Simulation summary

r2SCAN meta-GGA predicts that ScTi2Ni4Ge4 (Immm) has a CIELAB lightness L* of 79, a CIELAB a* (+ red, − green) of -2, a b* of 4 and a colour coordinate C* (CIELAB) of 4.
r2SCAN meta-GGA predicts that CaSc2Pd4Ge4 (Immm, no. 71) has a CIELAB lightness L* of 75, a CIELAB a* (+ red, − green) of -2, a b* of 0.00 and a colour coordinate C* (CIELAB) of 2.